- B substituting for Si at the coincidence interface of Si-terminated NiSi2(111) with Ti-terminated TiN(111), interfacial solute density of one atom per 0.88 nm², 7:12 surface cells in coincidence at 10.9°, TiN side strained by -2.8% and -2.8%: r2SCAN (remark: not checked against measurements; an idealized interface, with no sites tried inside the TiN; the conductor would break within itself first) E_FS^seg, bulk NiSi₂ substitutional site to NiSi₂ fracture surface (negative if bound) -0.26 eV